Calculations on CsNaBiSb (space group P212121) with HSE06 yield a theoretical band gap of 0.44 eV.